Computed values

[r²SCAN on HSE06 geometries] β-Ga2O3 (space group C2/m), Ca on Ga's site next to Zn on Ga's site, charge -1, spin 1/2, on the Ga site with 4 O at a mean 1.84 Å and the Ga site with 6 O at a mean 2.00 Å, about C1 symmetry, nucleus: Ga with 4 O at 1.83 to 1.87 Å, 3.38 Å from the atom with the most spin: quadrupole coupling eQVzz/h of ⁶⁹Ga = -17.7 MHz, net spin on the atom (in its Voronoi cell) = -0.002 electrons
[ωB97X-D3(BJ)] gaseous TeMe(NiPr2)⁻, doublet, in loosely held pieces, anion of: (diisopropylamido)(methyl)tellurium: Hirshfeld charge on the Te atom = -0.62 e, Hirshfeld spin population on the Te atom = 0.00